First-principles data

| Compound | System | Method | Remark | Energy change on moving the solute from a substitutional site in bulk Ag to the most stable segregation site [eV] |
|---|---|---|---|---|
| Ga-doped Σ9 (221)[1-10] symmetric tilt grain boundary of fcc Ag | one impurity atom per 0.76 nm² | RPBE | the same calculation in r2SCAN missed its lab check | -0.15 |